{"compound": "MgHf2Ti3N6", "space_group": "C2/m", "system": "pair: Hf Ti", "method": "PET-MAD, in a cluster expansion on structures that the potential relaxed and DFT didn't", "disordering temperature by a learned potential's cluster expansion [K]": 210, "temperature of full disorder by a learned potential's cluster expansion [K]": 2710, "share of antisites at 1000 K by a learned potential's cluster expansion [%]": 45.5, "ordering energy by a learned potential's cluster expansion [meV per atom]": 9}
{"compound": "Ba2SrLa5Ga12", "space_group": "R-3m", "system": "pair: Ba Sr", "method": "PET-MAD, in a cluster expansion on structures that the potential relaxed and DFT didn't", "disordering temperature by a learned potential's cluster expansion [K]": 170, "temperature of full disorder by a learned potential's cluster expansion [K]": 1140, "share of antisites at 1000 K by a learned potential's cluster expansion [%]": 58.8, "ordering energy by a learned potential's cluster expansion [meV per atom]": 2}